Compound & Space group & Case & Method & Remark & Highest phonon wavenumber at q = 0 (without LO–TO splitting) [1/cm] \\
\hline
orthorhombic HgZnSeTe & I2_12_12_1, #24 & at 8 gigapascals & HSE06 hybrid DFT & without LO-TO splitting & 258 \\
hexagonal Hf2N2Se & P6_3/mmc, #194 & - & r2SCAN meta-GGA & without LO-TO splitting & 645 \\
Cu3Ni2 & C2/m & on the lattice of Mo3Ni2 & EAM (force field) & without LO-TO splitting & 175 \\
monoclinic NaLiZnSiSe4 & Pc, #7 & - & DFT (PBEsol) & without LO-TO splitting & 428 \\
trigonal HfTiSe2Te2 & P-3m1, #164 & +0.5% [11-20] uniaxial strain & r2SCAN+D3(BJ) & without LO-TO splitting & 273 \\
tetragonal Bi3S3Se2 & I4/mmm, #139 & - & rVV10 & without LO-TO splitting & 450 \\
trigonal InAlBSb3 & P3m1, #156 & - & MACE-MPA-0 (machine-learned potential) & without LO-TO splitting & 460 \\
tetragonal In3AlP4 & I-42m, #121 & lattice fixed to that of In3AlAs4 & DFT (PBEsol) & without LO-TO splitting & 350 \\
tetragonal Hf3ZrGe4Sb4 & I4mm, #107 & at 3 gigapascals & PET-OMat-S (machine-learned potential) & without LO-TO splitting & 222 \\
orthorhombic Tl2H2I3Br & Fmm2, #42 & - & DFT (PBEsol) & without LO-TO splitting & 1127 \\
tetragonal HfTiNbSn & P4mm, #99 & - & DFT (PBEsol) & without LO-TO splitting & 247 \\
tetragonal LaHf2Ga2 & I4/mmm, #139 & - & PET-OMat-S (machine-learned potential) & without LO-TO splitting & 205 \\